Calculated properties

amorphous 2:1:3 indium-gallium-zinc oxide, Ga atom (bonded to 4 O; 3.34 Å from the defect) at interstitial H (charge +1; as a hydroxyl; nearest metals Ga at 2.4 Å, In at 2.6 Å, In at 2.7 Å, In at 2.8 Å and In at 3.1 Å) | LAK on r2SCAN geometries (remark: such values missed their lab check; a learned potential made the glass) | quadrupole coupling C_Q of ⁷¹Ga -20.7 MHz